{"formula": "amorphous In-Zn oxide (In:Zn = 2:1)", "case": "O atom (bonded to 1 In and 3 Zn; 3.43 Å from the defect) at interstitial H (charge -1; as H on metal; nearest metals In at 2.0 Å, In at 2.1 Å, In at 2.8 Å, In at 3.0 Å and Zn at 3.0 Å)", "xc": "DFT-r2SCAN", "remark": "not checked against measurements; a learned potential made the glass; usually not the lowest form at this charge; includes a lasting rearrangement of the glass; without the cell's charged background, about 0.2 eV higher per unit of positive charge; with the core hole its sign may differ", "initial-state O 1s binding-energy shift (relative to its element's mean in the defect-free film) [eV]": 0.01, "initial-state O 1s binding-energy shift (relative to the same atom without the defect) [eV]": 0.11}
{"formula": "amorphous In-Ga-Zn-O (In:Ga:Zn = 3:2:1)", "case": "O atom (bonded to 2 In and 2 Ga; 3.41 Å from the defect) at interstitial H (charge -1; as H on metal; nearest metals Zn at 1.7 Å, Zn at 1.8 Å, Ga at 3.1 Å, Zn at 3.1 Å and Ga at 3.2 Å)", "xc": "DFT-r2SCAN", "remark": "not checked against measurements; a learned potential made the glass; usually not the lowest form at this charge; without the cell's charged background, about 0.2 eV higher per unit of positive charge; with the core hole its sign may differ", "initial-state O 1s binding-energy shift (relative to its element's mean in the defect-free film) [eV]": 0.30, "initial-state O 1s binding-energy shift (relative to the same atom without the defect) [eV]": 0.06}
{"formula": "amorphous In-Ga oxide (In:Ga = 2:1)", "case": "O atom (bonded to 4 In; 3.56 Å from the defect) at an O vacancy (charge +2; the missing O was bonded to 4 In; nearest metals In at 2.3 Å, In at 2.3 Å, In at 2.5 Å, In at 2.7 Å and Ga at 3.8 Å)", "xc": "DFT-r2SCAN", "remark": "not checked against measurements; a learned potential made the glass; without the cell's charged background, about 0.2 eV higher per unit of positive charge; with the core hole its sign may differ", "initial-state O 1s binding-energy shift (relative to its element's mean in the defect-free film) [eV]": 0.15, "initial-state O 1s binding-energy shift (relative to the same atom without the defect) [eV]": 0.18}
{"formula": "amorphous In-Ga-Zn-O (In:Ga:Zn = 2:1:2)", "case": "O atom (bonded to 3 In and 1 Zn; 2.71 Å from the defect) at two interstitial H from a split H2 (charge 0; as one H on metal and a hydroxyl; the metals nearest to either H are In at 1.9 Å, Zn at 2.4 Å, Zn at 2.4 Å, Zn at 2.5 Å and Zn at 2.5 Å)", "xc": "DFT-r2SCAN", "remark": "not checked against measurements; a learned potential made the glass; with the core hole its sign may differ", "initial-state O 1s binding-energy shift (relative to its element's mean in the defect-free film) [eV]": -0.34, "initial-state O 1s binding-energy shift (relative to the same atom without the defect) [eV]": -0.26}
{"formula": "amorphous In-Ga-Zn oxide (In:Ga:Zn = 1:3:6)", "case": "O atom (bonded to 4 Zn; 3.04 Å from the defect) at an O vacancy (charge 0; the missing O was bonded to 2 Ga and 2 Zn; nearest metals Ga at 1.5 Å, Zn at 1.6 Å, Zn at 2.3 Å, Ga at 2.7 Å and Ga at 3.5 Å)", "xc": "DFT-r2SCAN", "remark": "not checked against measurements; a learned potential made the glass; with the core hole its sign may differ", "initial-state O 1s binding-energy shift (relative to its element's mean in the defect-free film) [eV]": -0.12, "initial-state O 1s binding-energy shift (relative to the same atom without the defect) [eV]": -0.18}
{"formula": "amorphous In-Ga-Zn-O (In:Ga:Zn = 2:1:3)", "case": "O atom (bonded to 3 In and 1 Ga; to 3 In without the defect; 3.11 Å from the defect) at interstitial H (charge -1; as a hydroxyl; nearest metals Zn at 2.5 Å, In at 2.5 Å, Zn at 2.5 Å, Zn at 2.6 Å and In at 2.7 Å)", "xc": "DFT-r2SCAN", "remark": "not checked against measurements; a learned potential made the glass; it may ionize in a larger cell; metals trap two of the electrons, and in HSE06 such forms are almost never as stable as charge +1; without the cell's charged background, about 0.2 eV higher per unit of positive charge; with the core hole its sign may differ", "initial-state O 1s binding-energy shift (relative to its element's mean in the defect-free film) [eV]": -0.20, "initial-state O 1s binding-energy shift (relative to the same atom without the defect) [eV]": -0.17}
{"formula": "amorphous In-Ga-Zn-O (In:Ga:Zn = 2:3:1)", "case": "O atom (bonded to 1 In, 2 Ga and 1 Zn; 3.74 Å from the defect) at interstitial H (charge +1; as a hydroxyl; nearest metals Ga at 2.5 Å, In at 2.6 Å, In at 2.6 Å, In at 2.8 Å and Zn at 3.2 Å)", "xc": "DFT-r2SCAN", "remark": "not checked against measurements; a learned potential made the glass; includes a lasting rearrangement of the glass; without the cell's charged background, about 0.2 eV higher per unit of positive charge; with the core hole its sign may differ", "initial-state O 1s binding-energy shift (relative to its element's mean in the defect-free film) [eV]": 0.04, "initial-state O 1s binding-energy shift (relative to the same atom without the defect) [eV]": 0.07}
{"formula": "glassy In2O3", "case": "O atom (bonded to 4 In; 3.45 Å from the defect) at interstitial H (charge -1; as H on metal; nearest metals In at 1.9 Å, In at 2.0 Å, In at 2.9 Å, In at 3.3 Å and In at 3.4 Å)", "xc": "DFT-r2SCAN", "remark": "not checked against measurements; a learned potential made the glass; the structure isn't a minimum in HSE06; usually not the lowest form at this charge; without the cell's charged background, about 0.2 eV higher per unit of positive charge; with the core hole its sign may differ", "initial-state O 1s binding-energy shift (relative to its element's mean in the defect-free film) [eV]": 0.14, "initial-state O 1s binding-energy shift (relative to the same atom without the defect) [eV]": -0.14}
{"formula": "amorphous In-Ga-Zn oxide (In:Ga:Zn = 2:1:1)", "case": "O atom (bonded to 2 In and 2 Ga; 2.31 Å from the defect) at interstitial H (charge +1; as a hydroxyl; nearest metals In at 2.5 Å, In at 2.5 Å, Ga at 2.5 Å, Ga at 2.5 Å and In at 2.9 Å)", "xc": "DFT-r2SCAN", "remark": "not checked against measurements; a learned potential made the glass; without the cell's charged background, about 0.2 eV higher per unit of positive charge; with the core hole its sign may differ", "initial-state O 1s binding-energy shift (relative to its element's mean in the defect-free film) [eV]": 0.46, "initial-state O 1s binding-energy shift (relative to the same atom without the defect) [eV]": 0.04}
{"formula": "non-crystalline Ga-Zn oxide of metal composition Ga:Zn = 5:1", "case": "O atom (bonded to 2 Ga and 1 Zn; 3.49 Å from the defect) at interstitial H (charge -1; as a hydroxyl; nearest metals Ga at 2.3 Å, Ga at 2.6 Å, Ga at 2.7 Å, Zn at 3.0 Å and Ga at 3.2 Å)", "xc": "DFT-r2SCAN", "remark": "not checked against measurements; a learned potential made the glass; metals trap two of the electrons; includes a lasting rearrangement of the glass; without the cell's charged background, about 0.2 eV higher per unit of positive charge; with the core hole its sign may differ", "initial-state O 1s binding-energy shift (relative to its element's mean in the defect-free film) [eV]": 0.51, "initial-state O 1s binding-energy shift (relative to the same atom without the defect) [eV]": 0.03}
{"formula": "non-crystalline In-Zn oxide of metal composition In:Zn = 1:5", "case": "O atom (bonded to 1 In and 3 Zn; 3.01 Å from the defect) at an O vacancy (charge +2; the missing O was bonded to 4 Zn; nearest metals Zn at 1.7 Å, Zn at 2.4 Å, Zn at 2.7 Å, Zn at 2.9 Å and In at 3.1 Å)", "xc": "DFT-r2SCAN", "remark": "not checked against measurements; a learned potential made the glass; includes a lasting rearrangement of the glass; without the cell's charged background, about 0.2 eV higher per unit of positive charge; with the core hole its sign may differ", "initial-state O 1s binding-energy shift (relative to its element's mean in the defect-free film) [eV]": -0.02, "initial-state O 1s binding-energy shift (relative to the same atom without the defect) [eV]": 0.14}
{"formula": "amorphous In-Ga-Zn-O (In:Ga:Zn = 4:1:1)", "case": "O atom (bonded to 2 In and 1 Zn; 1.97 Å from the defect) at interstitial H (charge +1; as a hydroxyl; nearest metals Zn at 2.5 Å, In at 2.6 Å, In at 2.6 Å, In at 3.3 Å and Zn at 3.4 Å)", "xc": "DFT-r2SCAN", "remark": "not checked against measurements; a learned potential made the glass; without the cell's charged background, about 0.2 eV higher per unit of positive charge; with the core hole its sign may differ", "initial-state O 1s binding-energy shift (relative to its element's mean in the defect-free film) [eV]": 0.06, "initial-state O 1s binding-energy shift (relative to the same atom without the defect) [eV]": 0.08}
{"formula": "glassy Ga2O3", "case": "O atom (bonded to 3 Ga; to 2 Ga without the defect; 3.02 Å from the defect) at interstitial H (charge +1; as a hydroxyl; nearest metals Ga at 2.4 Å, Ga at 2.5 Å, Ga at 2.8 Å, Ga at 3.0 Å and Ga at 3.1 Å)", "xc": "DFT-r2SCAN", "remark": "not checked against measurements; a learned potential made the glass; includes a lasting rearrangement of the glass; without the cell's charged background, about 0.2 eV higher per unit of positive charge; with the core hole its sign may differ", "initial-state O 1s binding-energy shift (relative to its element's mean in the defect-free film) [eV]": 0.58, "initial-state O 1s binding-energy shift (relative to the same atom without the defect) [eV]": 0.94}
{"formula": "amorphous In-Ga-Zn-O (In:Ga:Zn = 1:4:1)", "case": "O atom (bonded to 1 In and 2 Ga; 3.59 Å from the defect) at an O vacancy holding one H (charge -1; as H on metal; the missing O was bonded to 1 In and 2 Ga; nearest metals Ga at 1.8 Å, Ga at 2.0 Å, In at 2.5 Å, Zn at 3.3 Å and Ga at 3.4 Å)", "xc": "DFT-r2SCAN", "remark": "not checked against measurements; a learned potential made the glass; it may ionize in a larger cell; metals trap two of the electrons, and in HSE06 such forms are almost never as stable as charge +1; without the cell's charged background, about 0.2 eV higher per unit of positive charge; with the core hole its sign may differ", "initial-state O 1s binding-energy shift (relative to its element's mean in the defect-free film) [eV]": -0.04, "initial-state O 1s binding-energy shift (relative to the same atom without the defect) [eV]": 0.00}
{"formula": "amorphous Ga-Zn oxide (Ga:Zn = 1:1)", "case": "O atom (bonded to 3 Ga and 1 Zn; 3.32 Å from the defect) at an O vacancy (charge +2; the missing O was bonded to 2 Ga and 1 Zn; nearest metals Zn at 1.8 Å, Ga at 2.0 Å, Ga at 2.4 Å, Ga at 3.0 Å and Zn at 3.2 Å)", "xc": "DFT-r2SCAN", "remark": "not checked against measurements; a learned potential made the glass; without the cell's charged background, about 0.2 eV higher per unit of positive charge; with the core hole its sign may differ", "initial-state O 1s binding-energy shift (relative to its element's mean in the defect-free film) [eV]": 0.84, "initial-state O 1s binding-energy shift (relative to the same atom without the defect) [eV]": -0.22}
{"formula": "glassy InGaZnO4", "case": "O atom (bonded to 2 In and 1 Zn; 2.83 Å from the defect) at an O vacancy holding one H (charge -1; as H on metal; the missing O was bonded to 2 In, 1 Ga and 1 Zn; nearest metals In at 1.8 Å, Zn at 1.9 Å, Ga at 2.3 Å, In at 2.6 Å and Zn at 3.0 Å)", "xc": "DFT-r2SCAN", "remark": "not checked against measurements; a learned potential made the glass; it may ionize in a larger cell; metals trap two of the electrons, and in HSE06 such forms are almost never as stable as charge +1; without the cell's charged background, about 0.2 eV higher per unit of positive charge; with the core hole its sign may differ", "initial-state O 1s binding-energy shift (relative to its element's mean in the defect-free film) [eV]": -0.84, "initial-state O 1s binding-energy shift (relative to the same atom without the defect) [eV]": -0.20}
{"formula": "non-crystalline In-Zn oxide of metal composition In:Zn = 1:2", "case": "O atom (bonded to 2 In and 2 Zn; 3.83 Å from the defect) at interstitial H (charge +1; as a hydroxyl; nearest metals In at 2.5 Å, In at 2.5 Å, In at 2.6 Å, In at 2.7 Å and In at 3.5 Å)", "xc": "DFT-r2SCAN", "remark": "not checked against measurements; a learned potential made the glass; includes a lasting rearrangement of the glass; without the cell's charged background, about 0.2 eV higher per unit of positive charge; with the core hole its sign may differ", "initial-state O 1s binding-energy shift (relative to its element's mean in the defect-free film) [eV]": 0.06, "initial-state O 1s binding-energy shift (relative to the same atom without the defect) [eV]": 0.22}
{"formula": "non-crystalline Ga-Zn oxide of metal composition Ga:Zn = 2:1", "case": "O atom (bonded to 2 Ga and 1 Zn; 3.65 Å from the defect) at interstitial H (charge +1; as a hydroxyl; nearest metals Ga at 2.3 Å, Ga at 2.4 Å, Ga at 2.6 Å, Zn at 2.6 Å and Zn at 3.0 Å)", "xc": "DFT-r2SCAN", "remark": "not checked against measurements; a learned potential made the glass; without the cell's charged background, about 0.2 eV higher per unit of positive charge; with the core hole its sign may differ", "initial-state O 1s binding-energy shift (relative to its element's mean in the defect-free film) [eV]": -0.19, "initial-state O 1s binding-energy shift (relative to the same atom without the defect) [eV]": -0.03}
{"formula": "non-crystalline In-Ga oxide of metal composition In:Ga = 1:5", "case": "O atom (bonded to 1 In and 2 Ga; 3.77 Å from the defect) at an O vacancy holding one H (charge -1; as H on metal; the missing O was bonded to 1 In and 2 Ga; nearest metals Ga at 1.6 Å, Ga at 2.0 Å, In at 2.2 Å, Ga at 3.3 Å and Ga at 3.3 Å)", "xc": "DFT-r2SCAN", "remark": "not checked against measurements; a learned potential made the glass; metals trap two of the electrons, and in HSE06 such forms are almost never as stable as charge +1; without the cell's charged background, about 0.2 eV higher per unit of positive charge; with the core hole its sign may differ", "initial-state O 1s binding-energy shift (relative to its element's mean in the defect-free film) [eV]": 0.25, "initial-state O 1s binding-energy shift (relative to the same atom without the defect) [eV]": -0.12}
{"formula": "non-crystalline In-Zn oxide of metal composition In:Zn = 5:1", "case": "O atom (bonded to 2 In and 1 Zn; to 2 In and 2 Zn without the defect; 2.63 Å from the defect) at an O vacancy holding two H (charge +2; as one H on metal and a hydroxyl; the missing O was bonded to 3 In; nearest metals In at 2.0 Å, In at 2.3 Å, In at 2.7 Å, Zn at 2.8 Å and In at 3.5 Å)", "xc": "DFT-r2SCAN", "remark": "not checked against measurements; a learned potential made the glass; without the cell's charged background, about 0.2 eV higher per unit of positive charge; with the core hole its sign may differ", "initial-state O 1s binding-energy shift (relative to its element's mean in the defect-free film) [eV]": -0.25, "initial-state O 1s binding-energy shift (relative to the same atom without the defect) [eV]": 0.08}
{"formula": "non-crystalline In-Ga oxide of metal composition In:Ga = 1:2", "case": "O atom (bonded to 3 In and 1 Ga; 3.68 Å from the defect) at interstitial H (charge +1; as a hydroxyl; nearest metals Ga at 2.4 Å, In at 2.6 Å, In at 2.7 Å, In at 3.0 Å and Ga at 3.1 Å)", "xc": "DFT-r2SCAN", "remark": "not checked against measurements; a learned potential made the glass; without the cell's charged background, about 0.2 eV higher per unit of positive charge; with the core hole its sign may differ", "initial-state O 1s binding-energy shift (relative to its element's mean in the defect-free film) [eV]": 0.23, "initial-state O 1s binding-energy shift (relative to the same atom without the defect) [eV]": 0.01}